[DFT-PBEsol] GaInSSe, atomically thin sheet (remark: doubtful): E_vac − E_CBM = 3.97 eV
[hybrid DFT (HSE06)] copper tungsten sulfide, atomically thin sheet, in-plane uniaxial ε = +4%, ⊥ shortest lattice translation, other dimensions kept constant: E_vac − E_CBM = 4.00 eV
[DFT-PBE] Zr2S3Se, atomically thin sheet: E_vac − E_CBM = 5.27 eV
[DFT-PBE] platinum diselenide, atomically thin sheet: E_vac − E_CBM = 4.35 eV
[PBE+SOC] gallium selenide, atomically thin sheet, uniaxial strain ε_yy = -1.5%, y in-plane and ⊥ shortest lattice vector: E_vac − E_CBM = 3.90 eV
[DFT (r2SCAN)] hafnium trisulfide, atomically thin sheet, biaxial strain ε_∥ = +0.8%: E_vac − E_CBM = 4.71 eV
[DFT-PBE] MoSeTe, atomically thin sheet, biaxial strain ε_∥ = +2% (remark: doubtful): E_vac − E_CBM = 4.62 eV
[DFT-PBE] WSeTe, atomically thin sheet (remark: doubtful): E_vac − E_CBM = 3.92 eV